| formula | symmetry | system | method | mean Ti 2p3/2 binding energy with a core hole [eV] | range of the Ti 2p3/2 binding energies over the sites [eV] |
|---|---|---|---|---|---|
| tetragonal Ti2Hf3SiO12 | I4_1/a | element: Ti | r2SCAN, with a core hole | 455.08 | 0.00 |